DFT results

Compound, Space group, Case, Theory, Remark, Spin-up minus spin-down electron count in the atom's Voronoi cell [electrons]
diamond cubic Si, -, "Au_Si–Li_i complex, charge 0, spin 1, about C3v symmetry, nucleus: Au with 4 Si at 2.36 to 2.45 Å and 1 Li at 2.48 Å, part of the defect and with the most spin", DD-PBE0 on HSE06 geometries, the ground state is unsure, 0.326
monoclinic HfO2, -, "Al_Hf–Ta_Hf complex, charge +1, spin 1/2, about C1 symmetry, nucleus: Ta with 7 O at 1.95 to 2.24 Å, part of the defect, 4.04 Å from the atom with the most spin", r2SCAN on HSE06 geometries, "a lower, rearranged state exists", -0.001
3C-SiC, F-43m, "Au on Si's site, 3C polytype, charge +2, spin 1/2, about C3v symmetry, nucleus: C with 4 Si at 1.87 to 1.89 Å, 2.93 Å from the atom with the most spin, mean of 3 alike", r2SCAN on HSE06 geometries, -, 0.037